Calculated properties

With r²SCAN, we obtain for Ba₂NiTeO₆ [R-3m] a ρ of 6.63 g/cm^3, an energy relative to competing phases of -34 meV atom⁻¹ and a cohesive energy Ec of 4.92 eV per atom.

With r²SCAN+rVV10, we obtain for Au₂TeS₂ [C2/m] a ρ of 9.41 g/cm^3, an energy relative to competing phases of 237 meV atom⁻¹, a cohesive energy Ec of 3.11 eV per atom and a density of states at the Fermi level of 0.46 per eV per atom.

With r²SCAN, we obtain for arsenopyrite-type RhP2 [P21/c] a ρ of 6.04 g/cm^3, an energy relative to competing phases of -39 meV atom⁻¹ and a cohesive energy Ec of 4.81 eV per atom. Measurements on it find a density of 6.053 g/cm³ (arsenopyrite, 298 K).

Calculations on TiWZn [P4/nmm] with r²SCAN yield a ρ of 10.49 g/cm^3, an energy relative to competing phases of 135 meV atom⁻¹, a cohesive energy Ec of 4.77 eV per atom and a density of states at the Fermi level of 0.68 per eV per atom.

Calculations on ilmenite-type ZnTiO₃ [R-3] with r²SCAN+U+rVV10 yield a ρ of 5.23 g/cm^3 and an energy relative to competing phases of -1 meV atom⁻¹. In the lab, it shows a density of 5.12 g/cm³ (298 K).

Calculations on ordered Sr₀.₅Ca₀.₅O₂ [C2] with r²SCAN yield a ρ of 3.83 g/cm^3, an energy relative to competing phases of 18 meV atom⁻¹ and a cohesive energy Ec of 4.65 eV per atom.

With r²SCAN, we obtain for ScCu2 [I4/mmm] a ρ of 6.42 g/cm^3, an energy relative to competing phases of -5 meV atom⁻¹, a cohesive energy Ec of 4.18 eV per atom and a density of states at the Fermi level of 0.36 per eV per atom.

Calculations on 8H-SiC [P6₃mc] with r²SCAN yield a ρ of 3.22 g/cm^3, an energy relative to competing phases of -300 meV atom⁻¹ and a cohesive energy Ec of 6.44 eV per atom. In the lab, SiC (mixed 4H and 6H, P63mc) shows a density of 3.21 g/cm³ (ceramic, sintered with 1.5 wt% C added, about 0.6 wt% O in powder). In the lab, SiC (phase not stated) shows a cohesive energy of 6.34 eV per atom.